Simulation summary

Task: estimate the r²SCAN result for CrB-type tungsten monoboride (+2.4% [010] uniaxial strain).
Answer: near-Fermi-level density of states (DOS, window half-width ≈ 0.2 eV) 0.392 states/eV per atom, mean Fermi velocity ⟨vF⟩ 6.916 10⁵ m/s, total energy per atom referenced to zero strain 6.180 meV/atom and uniaxial stress σ (positive in tension) 7.758 GPa

Q: What does r²SCAN give for Hf2CrN3 in Immm (-0.75% biaxial strain parallel to (001))?
A: The near-Fermi-level density of states (DOS, window half-width ≈ 0.2 eV) is 0.243 states/eV per atom, the electron spin polarization in an energy window around EF is -9.52 %, the maximum local spin moment is 2.667 μ_B, the total energy per atom referenced to zero strain is 2.018 meV/atom and the average in-plane normal stress (+ tensile, − compressive) is -3.943 GPa.

Task: estimate the r²SCAN result for HfMoNb2Ge2 in I4mm.
Answer: near-Fermi-level density of states (DOS, window half-width ≈ 0.2 eV) 0.598 states/eV per atom

Q: What does HSE06 give for ordered YTe0.5Se0.5 in R3m?
A: The near-Fermi-level density of states (DOS, window half-width ≈ 0.2 eV) is 0.108 states/eV per atom.

Task: estimate the LDA result for AgZr6Sn in P-6m2.
Answer: near-Fermi-level density of states (DOS, window half-width ≈ 0.2 eV) 1.033 states/eV per atom

Task: estimate the PBEsol result for CaMgPd2Si2 in P-3m1.
Answer: near-Fermi-level density of states (DOS, window half-width ≈ 0.2 eV) 0.420 states/eV per atom, VRH shear modulus G 41.85 GPa, E_Hill 108.2 GPa, C11 192.3 GPa, C12 79.63 GPa and C13 44.02 GPa

Task: estimate the LDA result for FeTaCSe2 in P3m1.
Answer: near-Fermi-level density of states (DOS, window half-width ≈ 0.2 eV) 0.426 states/eV per atom

Task: estimate the HSE06 result for CsBiN in C2/m (+2% biaxial strain parallel to (010)) (remark: doubtful: it relaxed to a cell whose proportions differ from the given one's by over 8%).
Answer: near-Fermi-level density of states (DOS, window half-width ≈ 0.2 eV) 0.500 states/eV per atom, total energy per atom referenced to zero strain 1.135 meV/atom and average in-plane normal stress (+ tensile, − compressive) 0.208 GPa

Q: What does PBEsol give for WAl5 in R32 (+3.6% [1-100] uniaxial strain)?
A: The near-Fermi-level density of states (DOS, window half-width ≈ 0.2 eV) is 0.250 states/eV per atom, the total energy per atom referenced to zero strain is 10.25 meV/atom and the uniaxial stress σ (positive in tension) is 5.608 GPa.

Task: estimate the WC result for BaScPd2Ga2 in P-3m1 (lattice fixed to that of BaYPd2Ga2).
Answer: near-Fermi-level density of states (DOS, window half-width ≈ 0.2 eV) 0.844 states/eV per atom

Q: What does HSEsol+SOC give for NbO (niobium(II) oxide) in Pm-3m (+3% biaxial strain parallel to (110))?
A: The near-Fermi-level density of states (DOS, window half-width ≈ 0.2 eV) is 0.254 states/eV per atom, the total energy per atom referenced to zero strain is 35.46 meV/atom and the average in-plane normal stress (+ tensile, − compressive) is 14.90 GPa.

Task: estimate the HSE12 result for Sr2CaAl3 in P4/mmm.
Answer: near-Fermi-level density of states (DOS, window half-width ≈ 0.2 eV) 0.437 states/eV per atom